First-principles data

Ca2Sc2Bi2P (I4/mmm) by r²SCAN+rVV10 => P 3p PDOS per atom integrated over occupied states 4.3, occupied P 3p band center relative to the Fermi level -3.99 eV
Ce1 K1 S4 Si1 (No. 11) by r²SCAN+rVV10 => K 3p PDOS per atom integrated over occupied states 6.0, occupied K 3p band center relative to the valence band maximum -14.19 eV, Ce 5d PDOS per atom integrated over occupied states 1.7, Ce 4f PDOS per atom integrated over occupied states 1.2, occupied Ce 4f band center relative to the valence band maximum -0.34 eV, Si 3p PDOS per atom integrated over occupied states 2.2
CeTeO5 (C2/c) by DFT-r2SCAN => Ce 5d PDOS per atom integrated over occupied states 1.4, occupied Ce 5d band center relative to the valence band maximum -3.08 eV, Ce 4f PDOS per atom integrated over occupied states 0.9, occupied Ce 4f band center relative to the valence band maximum -1.68 eV, Te 5s PDOS per atom integrated over occupied states 0.7, occupied Te 5s band center relative to the valence band maximum -9.63 eV
In1 O1 Y4 Zn1 (No. 63) by DFT-r2SCAN => In 5p PDOS per atom integrated over occupied states 2.7, occupied In 5p band center relative to the Fermi level -1.42 eV, O 2p PDOS per atom integrated over occupied states 4.9, occupied O 2p band center relative to the Fermi level -5.91 eV
Ba3 Mo2 N2 O6 (No. 166) by DFT-r2SCAN => Ba 5p PDOS per atom integrated over occupied states 5.9, occupied Ba 5p band center relative to the valence band maximum -11.06 eV, Mo 4d PDOS per atom integrated over occupied states 3.7, occupied Mo 4d band center relative to the valence band maximum -3.73 eV, O 2p PDOS per atom integrated over occupied states 5.0, occupied O 2p band center relative to the valence band maximum -2.72 eV
Ba2 In6 Ni1 Rh1 (No. 166) by DFT-r2SCAN => In 5s PDOS per atom integrated over occupied states 1.3, occupied In 5s band center relative to the Fermi level -5.78 eV, In 5p PDOS per atom integrated over occupied states 2.2, occupied In 5p band center relative to the Fermi level -2.81 eV
Ba2PdCuAl4 (Amm2) by DFT-r2SCAN => Al 3p PDOS per atom integrated over occupied states 2.6, occupied Al 3p band center relative to the Fermi level -2.55 eV
Cl5 F1 Os1 Rb2 (No. 107) by r²SCAN+rVV10 => Rb 4p PDOS per atom integrated over occupied states 6.0, occupied Rb 4p band center relative to the valence band maximum -10.23 eV, Os 5d PDOS per atom integrated over occupied states 5.9, occupied Os 5d band center relative to the valence band maximum -3.64 eV, Cl 3p PDOS per atom integrated over occupied states 5.5, occupied Cl 3p band center relative to the valence band maximum -3.40 eV